First-principles data

Formula & Case & Method & Remark & Initial-state Ta 4f core-level shift relative to the average line inside the electrode [eV] \\
\hline
sandwich of non-crystalline SiO$_{2}$ between TaN(001) slabs (oxygen content raised by 4.0 atoms per nm²) & model's only Ta atom bonded to five N and two Ta in the electrode in a stack & PBEsol on r²SCAN geometries & atoms' shifts narrowly missed their lab check; one small model of the interface & -0.17 \\